breakup of surface-bound HCOOH into adsorbed HCO and OH fragments on the (111) face of iridium already carrying 2.9 PF3 per square nanometer, 1.03 nm² cell
functional: rev-vdW-DF2
remark: not checked against measurements
ΔEr (each adsorbed species calculated separately): 0.15 eV

antipolar orthorhombic Pbca ZrO2 with a tin cation fraction of 6.25%, clamped to the polar phase's (111) plane at 0% biaxial strain, in its own lowest orientation, one quasi-random Zr30Sn2O64 cell
functional: r2SCAN+rVV10
effective coordination number (ECN) of Sn: 6.9
mean bond distance of Sn to its bonded neighbours: 2.134 angstrom
effective coordination number (ECN) of Zr: 6.8
mean bond distance of Zr to its bonded neighbours: 2.152 angstrom
effective coordination number (ECN) of O: 3.5
mean bond distance of O to its bonded neighbours: 2.149 angstrom